DFT results

DFT-r2SCAN predicts that Y<sub>5</sub>ZnSi<sub>2</sub> (I4/mcm) has a field gradient Vzz (Zn) of -0.68 ×10²¹ V/m², a field gradient's asymmetry (Zn) of 0.00, a quadrupole coupling size (Zn) of 2.02 MHz, a highest NQR line (Zn) of 0.605 MHz, a field gradient Vzz (Si) of 2.71 ×10²¹ V/m² and a field gradient's asymmetry (Si) of 0.43.
r2SCAN+U gives Ca5CoO6 (C2/m) a field gradient Vzz (Co) of 8.52 ×10²¹ V/m², a field gradient's asymmetry (Co) of 0.06, a quadrupole coupling size (Co) of 86.5 MHz and a highest NQR line (Co) of 18.5 MHz.
r2SCAN+rVV10 predicts that CsBaAsS<sub>4</sub> (Pnma) has a field gradient Vzz (Cs) of -5.91 ×10²¹ V/m², a field gradient's asymmetry (Cs) of 0.66, a quadrupole coupling size (Cs) of 0.490 MHz, a highest NQR line (Cs) of 0.100 MHz, a field gradient Vzz (Ba) of -6.75 ×10²¹ V/m² and a field gradient's asymmetry (Ba) of 0.34.
DFT-r2SCAN predicts that SrGeOS2 (P212121) has a field gradient Vzz (Sr) of -5.68 ×10²¹ V/m², a field gradient's asymmetry (Sr) of 0.83, a quadrupole coupling size (Sr) of 41.9 MHz, a highest NQR line (Sr) of 6.58 MHz, a field gradient Vzz (Ge) of -7.03 ×10²¹ V/m² and a field gradient's asymmetry (Ge) of 0.95.
r2SCAN+rVV10 predicts that TlZnInBr<sub>4</sub> (P2<sub>1</sub>/m) has a field gradient Vzz (In) of -1.25 ×10²¹ V/m², a field gradient's asymmetry (In) of 0.21, a quadrupole coupling size (In) of 23.4 MHz and a highest NQR line (In) of 3.88 MHz.
DFT-r2SCAN predicts that ErAlGe (Cmcm) has a field gradient Vzz (Al) of -2.14 ×10²¹ V/m², a field gradient's asymmetry (Al) of 0.27, a quadrupole coupling size (Al) of 7.58 MHz, a highest NQR line (Al) of 2.24 MHz, a field gradient Vzz (Ge) of 6.03 ×10²¹ V/m² and a field gradient's asymmetry (Ge) of 0.38.
DFT-r2SCAN predicts that MgV<sub>2</sub>Rh<sub>9</sub> (P4/mmm) has a field gradient Vzz (Mg) of 0.45 ×10²¹ V/m², a field gradient's asymmetry (Mg) of 0.00, a quadrupole coupling size (Mg) of 2.16 MHz, a highest NQR line (Mg) of 0.649 MHz, a field gradient Vzz (V) of 0.24 ×10²¹ V/m² and a field gradient's asymmetry (V) of 0.00.
DFT-r2SCAN gives FeRh<sub>2</sub>Pd (P4/mmm) a field gradient Vzz (Fe) of -0.95 ×10²¹ V/m², a field gradient's asymmetry (Fe) of 0.50, a field gradient Vzz (Rh) of 0.84 ×10²¹ V/m², a field gradient's asymmetry (Rh) of 0.06, a field gradient Vzz (Pd) of 2.18 ×10²¹ V/m² and a field gradient's asymmetry (Pd) of 0.24.
DFT-r2SCAN predicts that NbRuGe (Pnma) has a field gradient Vzz (Nb) of 4.88 ×10²¹ V/m², a field gradient's asymmetry (Nb) of 0.51, a quadrupole coupling size (Nb) of 37.7 MHz, a highest NQR line (Nb) of 6.16 MHz, a field gradient Vzz (Ru) of 2.08 ×10²¹ V/m² and a field gradient's asymmetry (Ru) of 0.67.
DFT-r2SCAN predicts that Li3Y2USe6 (C2/m) has a field gradient Vzz (Y) of 0.39 ×10²¹ V/m² and a field gradient's asymmetry (Y) of 0.21.
r2SCAN+rVV10 gives ordered Cd<sub>0.25</sub>Zn<sub>0.75</sub>Se (P-4m2) a field gradient Vzz (Cd) of -4.63 ×10²¹ V/m² and a field gradient's asymmetry (Cd) of 0.00.
DFT-r2SCAN predicts that YPtAu<sub>2</sub> (I-4m2) has a field gradient Vzz (Y) of -2.78 ×10²¹ V/m² and a field gradient's asymmetry (Y) of 0.00.
DFT-r2SCAN predicts that FePd<sub>4</sub>Cu<sub>3</sub> (P4/mmm) has a field gradient Vzz (Fe) of -1.32 ×10²¹ V/m², a field gradient's asymmetry (Fe) of 0.00, a field gradient Vzz (Pd) of -2.16 ×10²¹ V/m², a field gradient's asymmetry (Pd) of 0.46, a quadrupole coupling size (Pd) of 34.5 MHz and a highest NQR line (Pd) of 9.98 MHz.
DFT-r2SCAN predicts that BaLaPt<sub>2</sub>Zn<sub>2</sub> (P-3m1) has a field gradient Vzz (Ba) of -10.8 ×10²¹ V/m², a field gradient's asymmetry (Ba) of 0.00, a quadrupole coupling size (Ba) of 61.6 MHz, a highest NQR line (Ba) of 30.8 MHz, a field gradient Vzz (La) of -0.66 ×10²¹ V/m² and a field gradient's asymmetry (La) of 0.00.
r2SCAN+rVV10 predicts that BaTeS<sub>3</sub> (Pna2<sub>1</sub>) has a field gradient Vzz (Ba) of -1.95 ×10²¹ V/m², a field gradient's asymmetry (Ba) of 0.70, a quadrupole coupling size (Ba) of 11.1 MHz, a highest NQR line (Ba) of 6.00 MHz, a field gradient Vzz (Te) of -30.5 ×10²¹ V/m² and a field gradient's asymmetry (Te) of 0.06.
DFT-r2SCAN predicts that fergusonite samarium orthoniobate has a field gradient Vzz (Nb) of -10.3 ×10²¹ V/m², a field gradient's asymmetry (Nb) of 0.37, a quadrupole coupling size (Nb) of 79.7 MHz and a highest NQR line (Nb) of 13.1 MHz.
r2SCAN+U gives WCoPb2O6 (C2/m, #12) a field gradient Vzz (Pb) of -5.78 ×10²¹ V/m², a field gradient's asymmetry (Pb) of 0.31, a field gradient Vzz (Co) of 9.81 ×10²¹ V/m², a field gradient's asymmetry (Co) of 0.04, a quadrupole coupling size (Co) of 99.6 MHz and a highest NQR line (Co) of 21.3 MHz.
DFT-r2SCAN gives MgAg<sub>3</sub>Ga<sub>6</sub> (Cmc2<sub>1</sub>) a field gradient Vzz (Mg) of 0.93 ×10²¹ V/m², a field gradient's asymmetry (Mg) of 0.95, a quadrupole coupling size (Mg) of 4.50 MHz and a highest NQR line (Mg) of 1.20 MHz.
r2SCAN+rVV10 predicts that Ba<sub>3</sub>Sr<sub>2</sub>Mg<sub>2</sub>Au<sub>4</sub> (P-3m1) has a field gradient Vzz (Sr) of 2.51 ×10²¹ V/m², a field gradient's asymmetry (Sr) of 0.00, a quadrupole coupling size (Sr) of 18.5 MHz, a highest NQR line (Sr) of 3.09 MHz, a field gradient Vzz (Mg) of 2.12 ×10²¹ V/m² and a field gradient's asymmetry (Mg) of 0.00.
DFT-r2SCAN gives CaRh3ZnSi (P-6m2) a field gradient Vzz (Ca) of 1.51 ×10²¹ V/m², a field gradient's asymmetry (Ca) of 0.00, a quadrupole coupling size (Ca) of 1.49 MHz, a highest NQR line (Ca) of 0.319 MHz, a field gradient Vzz (Rh) of 7.16 ×10²¹ V/m² and a field gradient's asymmetry (Rh) of 0.92.
DFT-r2SCAN gives Y<sub>2</sub>CuSn<sub>3</sub> (Fmmm) a field gradient Vzz (Cu) of -0.88 ×10²¹ V/m², a field gradient's asymmetry (Cu) of 0.58, a quadrupole coupling size (Cu) of 4.68 MHz and a highest NQR line (Cu) of 2.47 MHz.
DFT-r2SCAN predicts that V<sub>2</sub>WSi<sub>2</sub> (P4/mbm) has a field gradient Vzz (V) of -1.13 ×10²¹ V/m², a field gradient's asymmetry (V) of 0.36, a quadrupole coupling size (V) of 1.42 MHz, a highest NQR line (V) of 0.300 MHz, a field gradient Vzz (W) of 8.68 ×10²¹ V/m² and a field gradient's asymmetry (W) of 0.00.
r2SCAN+rVV10 predicts that Cs2LiLaI6 (P-3m1) has a field gradient Vzz (I) of -5.46 ×10²¹ V/m², a field gradient's asymmetry (I) of 0.63, a quadrupole coupling size (I) of 90.8 MHz and a highest NQR line (I) of 25.5 MHz.
DFT-r2SCAN predicts that LaSn<sub>2</sub>Ge (P4/mmm) has a field gradient Vzz (La) of 3.78 ×10²¹ V/m², a field gradient's asymmetry (La) of 0.00, a quadrupole coupling size (La) of 18.8 MHz, a highest NQR line (La) of 4.03 MHz, a field gradient Vzz (Sn) of 16.2 ×10²¹ V/m² and a field gradient's asymmetry (Sn) of 0.03.